Relaxed structures from a DFT study of these cases:
- the reaction O(surface) + 2 HBr(g) → 2 Br(surface) + H2O(g) on initially bare α-Al2O3(0001), after replacing 0.7 O per nm² by 2 Br each
- the reaction O(surface) + Br2(g) → 2 Br(surface) + 1/2 O2(g) on initially bare α-Al2O3(0001), after replacing 0.7 O per nm² by 2 Br each
- the reaction O(surface) + 2 HBr(g) → 2 Br(surface) + H2O(g) on initially bare α-Al2O3(0001), after replacing 2.9 O per nm² by 2 Br each
- the reaction O(surface) + Br2(g) → 2 Br(surface) + 1/2 O2(g) on initially bare α-Al2O3(0001), after replacing 2.9 O per nm² by 2 Br each
- the removal of one surface atom as AlBr3(g) on initially bare α-Al2O3(0001), after replacing 2.9 O per nm² by 2 Br each
- the reaction O(surface) + 2 HBr(g) → 2 Br(surface) + H2O(g) on initially bare α-Al2O3(0001), after replacing 5.1 O per nm² by 2 Br each
- the reaction O(surface) + Br2(g) → 2 Br(surface) + 1/2 O2(g) on initially bare α-Al2O3(0001), after replacing 5.1 O per nm² by 2 Br each
- the removal of one surface atom as AlBr3(g) on initially bare α-Al2O3(0001), after replacing 5.1 O per nm² by 2 Br each

They can include metastable forms and reference structures, such as a clean host or a free molecule. Learned potentials proposed many of the starting structures, and made any amorphous part.

The surface at one coverage (Al56Br2O83), relaxed in r2SCAN+rVV10 with the first 35 atoms held:
141
Lattice="12.5758 0 0 -6.2879 10.891 0 0 0 26" pbc="T T F"
Al 0.001 0 2
Al 8.085 1.556 2
Al 3.594 3.112 2
Al -0.897 4.668 2
Al 7.187 6.224 2
Al 2.696 7.78 2
Al -1.796 9.335 2
O 11.002 0.59 2.137
O 1.299 1.069 2.137
O 3.871 1.453 2.137
O 6.511 2.146 2.137
O 9.383 2.625 2.137
O -0.621 3.009 2.137
O 2.019 3.702 2.137
O 4.892 4.181 2.137
O 7.464 4.565 2.137
O -2.472 5.258 2.137
O 0.401 5.737 2.137
O 2.972 6.121 2.137
O 5.612 6.814 2.137
O -4.091 7.293 2.137
O -1.519 7.677 2.137
O 1.121 8.369 2.137
O 3.994 8.848 2.137
O 6.565 9.233 2.137
O -3.37 9.925 2.137
O -0.498 10.404 2.137
O 2.074 10.789 2.137
Al 5.391 1.038 3.002
Al 0.899 2.594 3.002
Al 8.984 4.149 3.002
Al 4.492 5.705 3.002
Al 0.001 7.261 3.002
Al -4.491 8.817 3.002
Al 3.594 10.373 3.002
Al 2.695 0.519 3.285
Al 10.777 2.069 3.283
Al 6.29 3.629 3.281
Al 1.8 5.185 3.278
Al -2.702 6.746 3.285
Al 5.395 8.298 3.28
Al 0.897 9.858 3.284
O 4.279 0.067 4.276
O 6.792 0.561 4.285
O 9.589 0.933 4.284
O -0.222 1.63 4.29
O 2.297 2.123 4.284
O 5.107 2.495 4.278
O 7.872 3.167 4.285
O 10.385 3.658 4.283
O 0.607 4.047 4.284
O 3.378 4.733 4.276
O 5.897 5.228 4.277
O 8.695 5.588 4.27
O -1.105 6.283 4.29
O 1.396 6.781 4.295
O 4.209 7.163 4.265
O 6.972 7.839 4.275
O -3.084 8.336 4.281
O -0.292 8.711 4.286
O 2.473 9.402 4.28
O 4.988 9.898 4.274
O -4.779 10.263 4.263
Al -0.906 4.652 5.121
Al -6.283 10.884 5.146
Al 8.086 1.553 5.189
Al 3.602 3.116 5.17
Al 7.199 6.224 5.181
Al 2.71 7.8 5.159
Al -1.806 9.346 5.179
Al 5.393 1.041 5.587
Al 0.892 2.569 5.632
Al 8.951 4.133 5.596
Al 4.533 5.708 5.566
Al -0.012 7.278 5.582
Al -4.502 8.804 5.615
Al 3.592 10.382 5.599
O 1.112 0.924 6.435
O -2.324 5.164 6.436
O 3.012 6.364 6.413
O 8.295 7.168 6.44
O 8.364 0.105 6.491
O 11.17 0.489 6.471
O 3.868 1.675 6.45
O 6.679 2.041 6.484
O 9.21 2.535 6.508
O 2.168 3.612 6.467
O 4.678 4.099 6.482
O 7.452 4.766 6.478
O 0.222 5.592 6.518
O 5.787 6.705 6.468
O -1.512 7.868 6.495
O 1.282 8.249 6.489
O 3.795 8.755 6.476
O 6.556 9.442 6.456
O -3.202 9.823 6.454
O -0.696 10.308 6.476
O -0.588 3.243 6.553
Al 1.904 5.254 7.258
Al 2.697 0.517 7.391
Al 6.263 3.639 7.482
Al -2.762 6.795 7.491
Al 5.407 8.276 7.494
Al 0.869 9.865 7.485
Al 10.846 2.047 7.572
Al -1.06 4.688 7.631
Al 6.247 10.834 7.684
Al 8.087 1.565 7.768
Al 3.506 3.084 7.782
Al 7.175 6.25 7.776
Al 2.688 7.796 7.756
Al -1.85 9.332 7.779
O 1.532 6.59 8.547
O 6.939 0.461 8.624
O -0.344 1.453 8.635
O 2.411 1.958 8.562
O 5.065 2.707 8.621
O 7.675 3.084 8.644
O 3.083 4.64 8.584
O 6.031 5.124 8.623
O 8.706 5.782 8.612
O -1.276 6.138 8.627
O 4.186 7.321 8.611
O 6.823 7.798 8.575
O -3.004 8.254 8.585
O -0.305 8.916 8.627
O 2.269 9.293 8.643
O 5.129 9.757 8.601
O -2.224 10.874 8.603
O 9.601 1.135 8.655
O -1.983 3.576 8.66
Al -0.017 7.259 8.742
O -4.83 10.52 8.744
Al 5.362 1.049 8.805
Al 8.984 4.132 8.847
Al 4.439 5.662 8.811
Al 3.573 10.363 8.831
Al -4.516 8.797 9.302
Al 1.142 1.326 9.537
Br -4.494 8.758 11.579
Br 1.125 1.828 11.724

The surface at one coverage (Al56Br8O80), relaxed in r2SCAN+rVV10 with the first 35 atoms held:
144
Lattice="12.5758 0 0 -6.2879 10.891 0 0 0 26" pbc="T T F"
Al 0.001 0 2
Al 8.085 1.556 2
Al 3.594 3.112 2
Al -0.897 4.668 2
Al 7.187 6.224 2
Al 2.696 7.78 2
Al -1.796 9.335 2
O 11.002 0.59 2.137
O 1.299 1.069 2.137
O 3.871 1.453 2.137
O 6.511 2.146 2.137
O 9.383 2.625 2.137
O -0.621 3.009 2.137
O 2.019 3.702 2.137
O 4.892 4.181 2.137
O 7.464 4.565 2.137
O -2.472 5.258 2.137
O 0.401 5.737 2.137
O 2.972 6.121 2.137
O 5.612 6.814 2.137
O -4.091 7.293 2.137
O -1.519 7.677 2.137
O 1.121 8.369 2.137
O 3.994 8.848 2.137
O 6.565 9.233 2.137
O -3.37 9.925 2.137
O -0.498 10.404 2.137
O 2.074 10.789 2.137
Al 5.391 1.038 3.002
Al 0.899 2.594 3.002
Al 8.984 4.149 3.002
Al 4.492 5.705 3.002
Al 0.001 7.261 3.002
Al -4.491 8.817 3.002
Al 3.594 10.373 3.002
Al 2.696 0.526 3.279
Al 10.777 2.073 3.271
Al 6.287 3.633 3.287
Al 1.804 5.182 3.287
Al -2.701 6.741 3.281
Al 5.396 8.297 3.285
Al 0.9 9.863 3.272
O 4.278 0.067 4.267
O 6.796 0.547 4.285
O 9.598 0.938 4.264
O -0.209 1.632 4.279
O 2.3 2.118 4.258
O 5.106 2.489 4.271
O 7.866 3.19 4.277
O 10.385 3.667 4.254
O 0.599 4.054 4.294
O 3.378 4.746 4.289
O 5.889 5.232 4.281
O 8.692 5.604 4.292
O -1.112 6.3 4.305
O 1.398 6.797 4.282
O 4.205 7.165 4.3
O 6.98 7.839 4.291
O -3.082 8.323 4.287
O -0.285 8.71 4.285
O 2.486 9.403 4.272
O 4.995 9.886 4.265
O -4.767 10.262 4.264
Al -0.929 4.655 5.125
Al 2.699 7.796 5.128
Al -1.811 9.356 5.126
Al -6.264 10.879 5.145
Al 8.09 1.571 5.177
Al 3.603 3.103 5.182
Al 7.16 6.217 5.193
Al 5.381 1.068 5.615
Al 0.915 2.567 5.6
Al 8.936 4.16 5.615
Al 4.503 5.713 5.646
Al 0.033 7.295 5.607
Al -4.52 8.815 5.621
Al 3.634 10.373 5.585
O 11.233 0.484 6.372
O 3.872 1.663 6.448
O 6.728 2.029 6.426
O 9.217 2.553 6.43
O 2.215 3.569 6.392
O -2.277 5.12 6.432
O 6.554 9.459 6.442
O -3.195 9.794 6.445
O -0.7 10.252 6.439
O 8.451 0.134 6.453
O 1.129 0.968 6.455
O -0.657 3.259 6.518
O 4.719 4.078 6.466
O 7.46 4.817 6.518
O 0.271 5.701 6.503
O 2.889 6.361 6.484
O 5.791 6.718 6.496
O 8.332 7.167 6.495
O -1.462 7.912 6.54
O 1.33 8.338 6.463
O 3.785 8.791 6.523
Al 10.786 1.984 7.198
Al 0.901 10.018 7.205
Al 1.847 5.021 7.342
Al -2.652 6.716 7.255
Al 6.272 3.569 7.417
Al 2.744 0.587 7.546
Al 5.369 8.404 7.606
Al 0.122 0.001 7.702
Al -0.772 4.826 7.706
Al 2.769 7.787 7.666
Al -1.956 9.344 7.689
Al 3.64 3.123 7.832
Al 7.139 6.307 7.792
Al 8.135 1.622 7.864
O 6.984 0.376 8.503
O 3.205 4.758 8.525
O 9.744 1.383 8.561
O 2.422 2.067 8.575
O 5.156 2.613 8.573
O 7.653 3.151 8.593
O 0.64 4.256 8.564
O -1.598 6.052 8.598
O 4.179 7.359 8.606
O 6.805 7.863 8.576
O 5.165 9.965 8.614
O -4.684 10.451 8.588
O -2.072 10.831 8.579
O -0.401 1.555 8.666
O -2.915 8.152 8.699
O 6.061 5.141 8.769
O 8.499 5.832 9.036
Al 5.466 1.005 9.266
Al 0.945 2.654 9.316
Al 4.422 5.76 9.339
Br 1.183 8.359 9.335
Al -4.544 8.874 9.275
Al 10.863 0.454 9.545
Al 7.528 4.462 9.717
Al -2.671 6.656 9.896
Br 5.545 0.881 11.506
Br -4.295 8.329 11.467
Br 0.872 2.653 11.552
Br 4.311 5.726 11.573
Br 10.412 0.183 11.695
Br -1.421 6.264 11.721
Br 7.874 4.144 11.88

The surface at one coverage (Al56Br8O80), relaxed in r2SCAN+rVV10 with the first 35 atoms held:
144
Lattice="12.5758 0 0 -6.2879 10.891 0 0 0 26" pbc="T T F"
Al 0.001 0 2
Al 8.085 1.556 2
Al 3.594 3.112 2
Al -0.897 4.668 2
Al 7.187 6.224 2
Al 2.696 7.78 2
Al -1.796 9.335 2
O 11.002 0.59 2.137
O 1.299 1.069 2.137
O 3.871 1.453 2.137
O 6.511 2.146 2.137
O 9.383 2.625 2.137
O -0.621 3.009 2.137
O 2.019 3.702 2.137
O 4.892 4.181 2.137
O 7.464 4.565 2.137
O -2.472 5.258 2.137
O 0.401 5.737 2.137
O 2.972 6.121 2.137
O 5.612 6.814 2.137
O -4.091 7.293 2.137
O -1.519 7.677 2.137
O 1.121 8.369 2.137
O 3.994 8.848 2.137
O 6.565 9.233 2.137
O -3.37 9.925 2.137
O -0.498 10.404 2.137
O 2.074 10.789 2.137
Al 5.391 1.038 3.002
Al 0.899 2.594 3.002
Al 8.984 4.149 3.002
Al 4.492 5.705 3.002
Al 0.001 7.261 3.002
Al -4.491 8.817 3.002
Al 3.594 10.373 3.002
Al 6.295 3.636 3.141
Al 2.683 0.513 3.283
Al 10.788 2.072 3.287
Al 1.793 5.187 3.277
Al -2.705 6.74 3.299
Al 5.41 8.3 3.309
Al 0.9 9.85 3.278
O -3.061 8.373 4.244
O 4.296 0.112 4.277
O 6.786 0.56 4.262
O 9.596 0.939 4.265
O -0.218 1.621 4.266
O 2.315 2.107 4.258
O 7.766 3.153 4.31
O 10.355 3.656 4.301
O 0.595 4.043 4.257
O 3.371 4.738 4.265
O 8.706 5.598 4.274
O -1.109 6.287 4.277
O 1.402 6.783 4.276
O 4.199 7.141 4.256
O 6.99 7.838 4.283
O -0.271 8.719 4.262
O 2.475 9.411 4.273
O 4.99 9.893 4.284
O -4.77 10.278 4.265
O 5.163 2.586 4.374
O 5.917 5.102 4.39
Al -1.778 9.343 5.131
Al 0.005 -0.001 5.169
Al 8.116 1.493 5.18
Al 3.514 3.128 5.203
Al -0.895 4.678 5.179
Al 2.674 7.801 5.153
Al 7.263 6.307 5.436
Al 5.385 0.969 5.638
Al 0.851 2.579 5.59
Al 4.471 5.792 5.646
Al 0.011 7.263 5.597
Al -4.437 8.849 5.619
Al 3.591 10.375 5.627
Al 9.043 4.177 5.665
Al 6.285 3.681 5.758
O 11.183 0.49 6.444
O 1.105 0.962 6.414
O 6.69 2.047 6.401
O 2.16 3.582 6.381
O 7.517 4.734 6.398
O 5.745 6.781 6.409
O -1.495 7.913 6.41
O 3.78 8.705 6.424
O 6.601 9.45 6.435
O -3.126 9.886 6.428
O 8.367 0.121 6.472
O 3.943 1.688 6.526
O 9.165 2.506 6.504
O -0.633 3.24 6.46
O 4.669 4.106 6.463
O -2.299 5.193 6.5
O 0.203 5.622 6.451
O 2.95 6.352 6.475
O -4.183 7.279 6.461
O 1.304 8.243 6.474
O -0.659 10.276 6.464
Al 1.798 5.133 7.216
Al 5.383 8.34 7.211
Al 2.657 0.57 7.373
Al 10.82 2.05 7.408
Al -2.69 6.868 7.353
Al 0.943 9.851 7.507
Al -1.73 9.306 7.674
Al 7.989 1.627 7.766
Al -1.013 4.666 7.808
Al 2.649 7.755 7.766
Al 6.314 10.842 7.787
Al 3.735 3.153 7.889
O 6.856 0.467 8.515
O 2.479 2.003 8.512
O 5.139 9.716 8.474
O -0.362 1.508 8.604
O 10.528 3.477 8.585
O 3 4.609 8.613
O -1.406 6.225 8.59
O 1.468 6.586 8.616
O -2.924 8.255 8.581
O -0.254 8.874 8.606
O 2.356 9.307 8.575
O -4.722 10.468 8.562
O 9.584 1.128 8.732
O 0.558 4.224 8.703
O -2.232 10.727 8.779
O 5.109 2.636 8.974
Al 0.942 2.505 9.12
O 7.836 2.924 9.132
Br 4.542 7.049 9.228
Al -0.129 7.259 9.156
Al 5.368 0.875 9.281
Al 3.652 10.277 9.256
Al -3.585 9.584 9.494
Al 9.505 2.707 9.727
Al 1.775 5.138 9.76
Al 6.383 3.289 10.02
Br 1.67 3.209 11.338
Br 6.343 5.052 11.376
Br 0.528 6.584 11.375
Br 5.98 1.287 11.525
Br 3.698 10.26 11.523
Br -3.637 9.492 11.73
Br 9.871 3.131 11.892

The surface at one coverage (Al56Br14O77), relaxed in r2SCAN+rVV10 with the first 35 atoms held:
147
Lattice="12.5758 0 0 -6.2879 10.891 0 0 0 26" pbc="T T F"
Al 0.001 0 2
Al 8.085 1.556 2
Al 3.594 3.112 2
Al -0.897 4.668 2
Al 7.187 6.224 2
Al 2.696 7.78 2
Al -1.796 9.335 2
O 11.002 0.59 2.137
O 1.299 1.069 2.137
O 3.871 1.453 2.137
O 6.511 2.146 2.137
O 9.383 2.625 2.137
O -0.621 3.009 2.137
O 2.019 3.702 2.137
O 4.892 4.181 2.137
O 7.464 4.565 2.137
O -2.472 5.258 2.137
O 0.401 5.737 2.137
O 2.972 6.121 2.137
O 5.612 6.814 2.137
O -4.091 7.293 2.137
O -1.519 7.677 2.137
O 1.121 8.369 2.137
O 3.994 8.848 2.137
O 6.565 9.233 2.137
O -3.37 9.925 2.137
O -0.498 10.404 2.137
O 2.074 10.789 2.137
Al 5.391 1.038 3.002
Al 0.899 2.594 3.002
Al 8.984 4.149 3.002
Al 4.492 5.705 3.002
Al 0.001 7.261 3.002
Al -4.491 8.817 3.002
Al 3.594 10.373 3.002
Al 10.781 2.076 3.116
Al 2.708 0.512 3.287
Al 6.277 3.639 3.278
Al 1.81 5.207 3.295
Al -2.695 6.754 3.285
Al 5.372 8.283 3.306
Al 0.901 9.833 3.3
O 0.624 4.05 4.244
O 3.395 4.7 4.245
O -1.14 6.287 4.248
O -0.319 8.72 4.246
O 5.016 9.919 4.228
O 4.271 0.064 4.274
O 6.804 0.541 4.266
O 9.672 1.042 4.344
O 2.263 2.094 4.281
O 5.105 2.477 4.264
O 7.869 3.188 4.253
O 10.443 3.547 4.328
O 5.901 5.22 4.29
O 8.694 5.576 4.29
O 1.403 6.801 4.286
O 4.21 7.146 4.301
O 6.972 7.842 4.306
O -3.107 8.33 4.29
O 2.507 9.461 4.293
O -4.766 10.279 4.272
O -0.317 1.634 4.35
Al 8.018 1.566 5.142
Al 3.617 3.11 5.152
Al -0.84 4.745 5.168
Al 7.145 6.229 5.207
Al -1.817 9.342 5.173
Al 6.323 10.827 5.16
Al 2.72 7.763 5.411
Al 5.343 1.022 5.632
Al 1 2.597 5.643
Al 8.872 4.192 5.64
Al 4.485 5.697 5.636
Al 0.051 7.336 5.607
Al -4.485 8.801 5.644
Al 3.607 10.28 5.63
Al 10.794 2.106 5.728
O 11.198 0.489 6.393
O 3.828 1.65 6.433
O 6.708 2.028 6.384
O 9.174 2.52 6.38
O -0.56 3.268 6.366
O 2.259 3.611 6.413
O -2.309 5.062 6.387
O 0.193 5.694 6.423
O 2.981 6.246 6.445
O -1.51 7.902 6.45
O 1.274 8.362 6.398
O 3.891 8.763 6.444
O 6.552 9.464 6.439
O -0.706 10.266 6.432
O 8.47 0.136 6.524
O 1.055 0.995 6.53
O 4.73 4.056 6.479
O 7.424 4.804 6.534
O 5.761 6.694 6.542
O 8.305 7.13 6.496
O -3.206 9.782 6.498
Al 1.797 5.194 7.188
Al -2.612 6.685 7.188
Al 0.893 9.891 7.261
Al 6.279 3.548 7.426
Al 5.336 8.374 7.414
Al 2.672 0.547 7.623
Al 12.54 0.015 7.715
Al 8.086 1.578 7.721
Al 3.673 3.026 7.723
Al -0.872 4.554 7.85
Al 7.123 6.273 7.844
Al -1.859 9.301 7.788
O 6.966 0.413 8.449
O 5.179 2.568 8.54
O 7.73 3.077 8.536
O 0.775 4.52 8.516
O -1.655 5.975 8.541
O 2.406 2.093 8.613
O 6.687 7.837 8.57
O -3.003 8.101 8.635
O -4.829 10.467 8.612
O -2.155 10.848 8.591
O 5.133 9.897 8.657
O 3.228 4.477 8.784
O 6.098 5.023 8.801
Br 10.986 2.544 9.078
O 8.446 5.807 9.091
Br 0.062 8.553 9.179
Al -4.59 8.842 9.208
Al 5.45 0.958 9.254
Br 3.583 7.44 9.323
Al 1.799 3.486 9.512
Al 7.672 4.335 9.73
Al 4.537 5.278 9.652
Al -2.665 6.636 9.847
Al 4.605 9.894 10.334
Br 8.932 0.034 10.676
Br 0.02 0.434 11.373
Br -4.24 8.27 11.401
Br 5.419 0.98 11.505
Br 1.483 3.573 11.711
Br -1.427 6.217 11.688
Br 8.298 3.784 11.787
Br 4.883 4.92 11.821
Br 4.72 8.498 12.384
Al 5.604 10.444 13.525
Br 10.263 0.824 14.368
Br -5.191 9.901 14.756

The surface at one coverage (Al56Br14O77), relaxed in r2SCAN+rVV10 with the first 35 atoms held:
147
Lattice="12.5758 0 0 -6.2879 10.891 0 0 0 26" pbc="T T F"
Al 0.001 0 2
Al 8.085 1.556 2
Al 3.594 3.112 2
Al -0.897 4.668 2
Al 7.187 6.224 2
Al 2.696 7.78 2
Al -1.796 9.335 2
O 11.002 0.59 2.137
O 1.299 1.069 2.137
O 3.871 1.453 2.137
O 6.511 2.146 2.137
O 9.383 2.625 2.137
O -0.621 3.009 2.137
O 2.019 3.702 2.137
O 4.892 4.181 2.137
O 7.464 4.565 2.137
O -2.472 5.258 2.137
O 0.401 5.737 2.137
O 2.972 6.121 2.137
O 5.612 6.814 2.137
O -4.091 7.293 2.137
O -1.519 7.677 2.137
O 1.121 8.369 2.137
O 3.994 8.848 2.137
O 6.565 9.233 2.137
O -3.37 9.925 2.137
O -0.498 10.404 2.137
O 2.074 10.789 2.137
Al 5.391 1.038 3.002
Al 0.899 2.594 3.002
Al 8.984 4.149 3.002
Al 4.492 5.705 3.002
Al 0.001 7.261 3.002
Al -4.491 8.817 3.002
Al 3.594 10.373 3.002
Al 6.29 3.639 3.136
Al 2.685 0.516 3.302
Al 10.795 2.067 3.277
Al 1.796 5.189 3.283
Al -2.703 6.748 3.294
Al 5.409 8.299 3.312
Al 0.897 9.847 3.27
O 6.784 0.556 4.234
O 9.608 0.935 4.25
O 2.479 9.403 4.247
O 4.278 0.12 4.3
O -0.215 1.62 4.299
O 2.305 2.112 4.291
O 7.769 3.161 4.277
O 10.371 3.663 4.271
O 0.605 4.029 4.276
O 3.368 4.733 4.251
O 8.716 5.604 4.281
O -1.126 6.289 4.285
O 1.389 6.784 4.254
O 4.207 7.134 4.251
O 6.989 7.839 4.307
O -3.067 8.384 4.261
O -0.285 8.717 4.251
O 5.008 9.892 4.272
O -4.76 10.282 4.3
O 5.164 2.583 4.378
O 5.926 5.109 4.381
Al 8.097 1.482 5.112
Al -0.877 4.671 5.148
Al 2.67 7.783 5.127
Al -1.771 9.358 5.148
Al 3.507 3.149 5.214
Al -6.263 10.878 5.195
Al 7.237 6.312 5.451
Al 9.018 4.183 5.588
Al 0.015 7.272 5.605
Al 3.588 10.323 5.59
Al 5.351 0.991 5.681
Al 0.894 2.587 5.658
Al 4.437 5.795 5.658
Al -4.439 8.864 5.667
Al 6.286 3.682 5.756
O 8.389 0.117 6.417
O 11.191 0.406 6.435
O 6.717 2.04 6.38
O 9.158 2.532 6.369
O 4.682 4.115 6.426
O 7.526 4.73 6.385
O 0.195 5.616 6.418
O 2.904 6.352 6.427
O -1.525 7.956 6.413
O 1.293 8.291 6.412
O 3.786 8.709 6.373
O -0.65 10.284 6.432
O 1.085 0.98 6.529
O -0.704 3.225 6.488
O 2.189 3.634 6.463
O -2.301 5.107 6.497
O 5.737 6.745 6.458
O -4.163 7.27 6.486
O 6.599 9.431 6.503
O 3.919 1.738 6.558
O -3.163 9.862 6.561
Al 10.728 1.965 7.138
Al -2.624 6.758 7.166
Al 5.313 8.271 7.279
Al 1.777 5.192 7.5
Al 0.964 9.824 7.531
Al 2.738 0.612 7.625
Al 8.064 1.494 7.656
Al 2.594 7.747 7.669
Al -1.731 9.434 7.718
Al 3.685 3.233 7.828
Al -0.882 4.78 7.752
Al 6.293 10.83 7.824
O -1.364 6.352 8.42
O 6.981 0.443 8.517
O 9.613 1.494 8.504
O -0.529 1.62 8.631
O 2.487 2.163 8.635
O 0.571 4.216 8.577
O 3.271 4.799 8.593
O 1.477 6.682 8.572
O 4.152 7.434 8.617
O -0.283 8.889 8.595
O 2.386 9.286 8.56
O 5.242 9.614 8.597
O -2.104 10.884 8.67
O -4.79 10.692 8.766
Al 0.92 2.633 9.207
Al -0.06 7.259 9.272
Br 5.597 2.854 9.371
Br -3.29 8.064 9.546
Al 5.611 0.437 9.625
Al 3.822 9.18 9.556
Al 3.885 6.005 9.718
Br 10.002 4.097 9.787
Al 10.685 1.835 9.878
Br 6.277 5.969 10.318
Al -4.35 10.084 10.338
Br 9.902 0.174 11.278
Br 0.118 2.486 11.412
Br 3.224 7.723 11.377
Br -0.242 6.736 11.468
Br 3.149 0.613 11.639
Br 0.1 10.5 11.58
Br 6.619 9.264 11.711
Br 3.493 4.384 11.793
Al 5.715 4.944 12.473
Br 7.094 3.185 12.729
Br 5.68 6.455 14.123

The surface at one coverage (Al56Br14O77), relaxed in r2SCAN+rVV10 with the first 35 atoms held:
147
Lattice="12.5758 0 0 -6.2879 10.891 0 0 0 26" pbc="T T F"
Al 0.001 0 2
Al 8.085 1.556 2
Al 3.594 3.112 2
Al -0.897 4.668 2
Al 7.187 6.224 2
Al 2.696 7.78 2
Al -1.796 9.335 2
O 11.002 0.59 2.137
O 1.299 1.069 2.137
O 3.871 1.453 2.137
O 6.511 2.146 2.137
O 9.383 2.625 2.137
O -0.621 3.009 2.137
O 2.019 3.702 2.137
O 4.892 4.181 2.137
O 7.464 4.565 2.137
O -2.472 5.258 2.137
O 0.401 5.737 2.137
O 2.972 6.121 2.137
O 5.612 6.814 2.137
O -4.091 7.293 2.137
O -1.519 7.677 2.137
O 1.121 8.369 2.137
O 3.994 8.848 2.137
O 6.565 9.233 2.137
O -3.37 9.925 2.137
O -0.498 10.404 2.137
O 2.074 10.789 2.137
Al 5.391 1.038 3.002
Al 0.899 2.594 3.002
Al 8.984 4.149 3.002
Al 4.492 5.705 3.002
Al 0.001 7.261 3.002
Al -4.491 8.817 3.002
Al 3.594 10.373 3.002
Al 6.294 3.634 3.125
Al 2.688 0.513 3.286
Al 10.79 2.081 3.287
Al 1.786 5.193 3.282
Al -2.696 6.743 3.296
Al 5.404 8.297 3.296
Al 0.895 9.848 3.282
O 6.788 0.561 4.244
O -3.068 8.371 4.239
O 4.286 0.114 4.273
O 9.62 0.941 4.289
O -0.23 1.618 4.285
O 2.3 2.111 4.264
O 7.783 3.13 4.273
O 10.361 3.657 4.304
O 0.598 4.046 4.258
O 3.362 4.744 4.27
O 5.915 5.07 4.325
O 8.716 5.604 4.252
O -1.107 6.29 4.277
O 1.401 6.792 4.284
O 4.18 7.155 4.255
O 6.978 7.853 4.293
O -0.275 8.715 4.261
O 2.476 9.424 4.285
O 4.999 9.904 4.312
O -4.779 10.273 4.27
O 5.158 2.579 4.364
Al 8.101 1.5 5.126
Al -1.782 9.34 5.149
Al 0.026 0.013 5.153
Al 3.509 3.115 5.21
Al -0.883 4.693 5.193
Al 2.651 7.81 5.179
Al 7.301 6.262 5.372
Al 0.878 2.602 5.614
Al 4.39 5.737 5.612
Al -0.013 7.284 5.627
Al -4.415 8.84 5.626
Al 3.584 10.409 5.647
Al 5.338 0.973 5.656
Al 6.259 3.694 5.729
Al 9.078 4.171 5.674
O 7.528 4.706 6.316
O 5.753 6.638 6.28
O 1.11 0.952 6.421
O 6.673 2.063 6.382
O 2.173 3.634 6.399
O 4.659 4.104 6.442
O -1.528 7.924 6.428
O 3.793 8.759 6.435
O -3.157 9.887 6.409
O -0.652 10.266 6.407
O 8.35 0.157 6.464
O 3.911 1.737 6.506
O 9.174 2.513 6.535
O -0.612 3.247 6.451
O -2.279 5.194 6.499
O 0.225 5.657 6.463
O 2.961 6.413 6.515
O 8.36 7.266 6.454
O 1.306 8.278 6.503
O 6.563 9.465 6.505
O 11.148 0.438 6.622
Al 5.423 8.18 6.901
Al 1.798 5.192 7.326
Al -2.744 6.854 7.431
Al 2.752 0.559 7.507
Al 10.847 2.136 7.455
Al 0.861 9.858 7.465
Al 0.131 0.079 7.743
Al 7.927 1.595 7.651
Al -1.816 9.329 7.706
Al -0.942 4.754 7.822
Al 2.676 7.888 7.849
Al 3.619 3.199 7.859
O 6.864 0.471 8.527
O 2.389 2.054 8.503
O -2.129 10.882 8.51
O -0.388 1.521 8.612
O -1.91 3.518 8.614
O 3.056 4.71 8.608
O -1.368 6.298 8.559
O -2.984 8.278 8.599
O -0.304 8.94 8.643
O 2.308 9.468 8.605
O -4.752 10.428 8.635
O 0.641 4.33 8.678
O 1.551 6.72 8.751
O 9.102 1.567 9.015
Br 4.87 7.642 9.059
Al 0.878 2.592 9.186
Al -0.132 7.315 9.256
Br 8.012 4.931 9.359
Al 5.438 0.414 9.649
Br 5.245 2.821 9.687
Al -3.928 9.274 9.7
Al 9.487 3.208 9.841
Al 2.549 10.78 9.777
Al 1.964 5.241 9.942
Br 4.477 10.461 10.941
Br 7.436 8.122 11.218
Br -2.475 10.397 11.34
Br 1.352 3.158 11.377
Br 0.098 6.612 11.432
Br 7.167 0.059 11.466
Br 3.6 5.983 11.535
Br 9.965 3.082 12.014
Br 4.651 2.844 13.436
Al 3.806 4.91 13.856
Br 1.682 4.952 14.625
Br 5.268 6.414 14.673
